First-principles data

Calculations on a shorted capacitor of wurtzite Al0.67Sc0.33N (0001) between Ti-ended TiN(111) electrodes (8 cation planes thick, ordered alloy with zigzag chains of the rarer cation, at +1% biaxial strain, rock-salt TiN strained to fit the film, abrupt single-domain model, at the interface that the polarization points toward) with r2SCAN+rVV10 (remark: not checked against measurements) yield an areal density of contacts from the film's Sc to the electrode's Ti of 24.8 per nm², a shortest length of contacts from the film's Sc to the electrode's Ti of 2.78 Å, a mean length of contacts from the film's Sc to the electrode's Ti of 3.70 Å, an areal density of contacts from the film's Al to the electrode's Ti of 21.3 per nm², a shortest length of contacts from the film's Al to the electrode's Ti of 3.00 Å and a mean length of contacts from the film's Al to the electrode's Ti of 3.02 Å.